Simulation summary

Calculations on sphalerite-type GaN with Sb occupying 8.33% of the cation sublattice (fully relaxed, single Ga44Sb4N48 SQS) with DFT-LDA (remark: not checked against measurements) yield an energy relative to the wurtzite-type (B4) structure of 13.2 meV per formula unit. Calculations on magnesium and zirconium co-doped AlN, hexagonal BN-like polymorph with planarity enforced, 25% and 25% of cation sites respectively (fully relaxed, single Al24Mg12Zr12N48 SQS) with DFT (PBEsol) (remark: not checked against measurements) yield an energy relative to the wurtzite-type (B4) structure of 14.5 meV per formula unit. With HSE06 on r²SCAN+rVV10 geometries, we obtain for GaN in the zinc blende structure with magnesium occupying 2.08% of the cation sites and oxygen 2.08% of the anion sites (fully relaxed, single Ga47MgN47O SQS) (remark: not checked against measurements) an energy relative to the wurtzite-type (B4) structure of 20.6 meV per formula unit. Calculations on magnesium and silicon co-doped AlN, hexagonal BN-like polymorph with planarity enforced, 25% and 25% of cation sites respectively (fully relaxed, single Al24Mg12Si12N48 SQS) with r2SCAN meta-GGA (remark: not checked against measurements) yield an energy relative to the wurtzite-type (B4) structure of 278.7 meV per formula unit. Calculations on nonpolar layered hexagonal Al0.67Sc0.33N in which the layers are held flat, magnesium substitutes for 18.8% of the cations and 6.25% of the nitrogen sites are left empty to compensate (fully relaxed, single Al23Sc16Mg9N45 SQS) with r²SCAN+rVV10 (remark: not checked against measurements) yield an energy relative to the wurtzite-type (B4) structure of -27.6 meV per formula unit. Calculations on layered hexagonal (held flat) Al0.83Sc0.17N with compensating vacancies on 4.17% of the cation sites and compensating vacancies on 4.17% of the N sites (fully relaxed, single Al38Sc8N46 SQS) with r2SCAN meta-GGA (remark: not checked against measurements) yield an energy relative to the wurtzite-type (B4) structure of 86.8 meV per formula unit. Calculations on sphalerite-type AlN with B occupying 6.25% of the cation sublattice (fully relaxed, single Al45B3N48 SQS) with DFT (PBEsol) (remark: not checked against measurements) yield an energy relative to the wurtzite-type (B4) structure of 42.5 meV per formula unit. With DFT (PBEsol), we obtain for layered hexagonal AlN doped with 16.7 cat% Sb, held flat (fully relaxed, single Al40Sb8N48 SQS) (remark: not checked against measurements) an energy relative to the wurtzite-type (B4) structure of 237.9 meV per formula unit. With HSE06 on r²SCAN+rVV10 geometries, we obtain for ZnO in the NaCl (B1) structure containing 16.7% cadmium on the metal sites (fully relaxed, single Zn40Cd8O48 SQS) (remark: the same calculation in r2SCAN+rVV10 missed its lab check) an energy relative to the wurtzite-type (B4) structure of 248.3 meV per formula unit. With DFT (PBEsol), we obtain for layered hexagonal (held flat) AlN with Mg on 12.5% of the cation sites and Zr on 12.5% of the cation sites (stress-free, one quasi-random Al36Mg6Zr6N48 cell) (remark: not checked against measurements) an energy relative to the wurtzite-type (B4) structure of 84.2 meV per formula unit. With DFT (PBEsol), we obtain for zinc blende AlN with Mg on 8.33% of the cation sites and Si on 8.33% of the cation sites (stress-free, one quasi-random Al40Mg4Si4N48 cell) (remark: not checked against measurements) an energy relative to the wurtzite-type (B4) structure of 21.1 meV per formula unit. Calculations on layered hexagonal (held flat) GaN with Mg on 12.5% of the cation sites and compensating vacancies on 4.17% of the N sites (stress-free, one quasi-random Ga42Mg6N46 cell) with DFT (PBEsol) (remark: not checked against measurements) yield an energy relative to the wurtzite-type (B4) structure of 340.8 meV per formula unit. Calculations on zinc blende ZnO doped with Ti on 2.08% of cation sites, charge-compensated by cation vacancies on 2.08% of cation sites (fully relaxed, single Zn46TiO48 SQS) with DFT (PBEsol) (remark: not checked against measurements) yield an energy relative to the wurtzite-type (B4) structure of 15.7 meV per formula unit. Calculations on Al0.67Sc0.33N in the zinc blende structure with calcium occupying 8.33% of the cation sites and oxygen 8.33% of the anion sites (fully relaxed, single Al28Sc16Ca4N44O4 SQS) with HSE06 on r²SCAN+rVV10 geometries (remark: not checked against measurements) yield an energy relative to the wurtzite-type (B4) structure of 142.8 meV per formula unit. With DFT (PBEsol), we obtain for layered hexagonal ZnO doped with 33.3 cat% Be, held flat (fully relaxed, single Zn32Be16O48 SQS) (remark: not checked against measurements) an energy relative to the wurtzite-type (B4) structure of 207.5 meV per formula unit. With DFT-LDA, we obtain for zinc blende GaN with Zn on 12.5% of the cation sites and Zr on 12.5% of the cation sites (stress-free, one quasi-random Ga36Zn6Zr6N48 cell) (remark: not checked against measurements) an energy relative to the wurtzite-type (B4) structure of 1.4 meV per formula unit. With r²SCAN+rVV10, we obtain for layered hexagonal (held flat) AlN with B on 16.7% of the cation sites, with the dopants filling whole columns along c (stress-free, Al40B8N48 cell) (remark: not checked against measurements) an energy relative to the wurtzite-type (B4) structure of 390.9 meV per formula unit. Calculations on sphalerite-type Al0.75Sc0.25N with Gd occupying 4.17% of the cation sublattice (fully relaxed, single Al34Sc12Gd2N48 SQS) with r2SCAN meta-GGA (remark: not checked against measurements) yield an energy relative to the wurtzite-type (B4) structure of 112.3 meV per formula unit. Calculations on zinc blende AlN with Zr on 12.5% of the cation sites and compensating vacancies on 4.17% of the cation sites (stress-free, one quasi-random Al40Zr6N48 cell) with r2SCAN meta-GGA (remark: not checked against measurements) yield an energy relative to the wurtzite-type (B4) structure of 85.6 meV per formula unit. With DFT (PBEsol), we obtain for layered hexagonal AlN held planar, containing substitutional oxygen on 12.5% of anion sites compensated by vacancies on 4.17% of cation sites (no applied stress or strain, modeled with an Al46N42O6 cell) (remark: not checked against measurements) an energy relative to the wurtzite-type (B4) structure of 150.7 meV per formula unit. With HSE06 on r²SCAN+rVV10 geometries, we obtain for layered hexagonal Al0.67Sc0.33N doped with 4.17 cat% Gd, held flat (fully relaxed, single Al30Sc16Gd2N48 SQS) (remark: not checked against measurements) an energy relative to the wurtzite-type (B4) structure of 94.9 meV per formula unit. With r2SCAN meta-GGA, we obtain for sphalerite-type Al0.67Sc0.33N with Ga occupying 33.3% of the cation sublattice (fully relaxed, single Sc16Al16Ga16N48 SQS) (remark: not checked against measurements) an energy relative to the wurtzite-type (B4) structure of 76.9 meV per formula unit. Calculations on Al0.83Sc0.17N in the NaCl (B1) structure containing 16.7% lutetium on the metal sites (fully relaxed, single Al32Sc8Lu8N48 SQS) with DFT (PBEsol) (remark: the same calculation in r2SCAN+rVV10 missed its lab check) yield an energy relative to the wurtzite-type (B4) structure of 91.3 meV per formula unit. Calculations on AlN in the NaCl (B1) structure containing 16.7% ytterbium on the metal sites (fully relaxed, single Al40Yb8N48 SQS) with DFT (PBEsol) (remark: the same calculation in r2SCAN+rVV10 missed its lab check) yield an energy relative to the wurtzite-type (B4) structure of 235.7 meV per formula unit.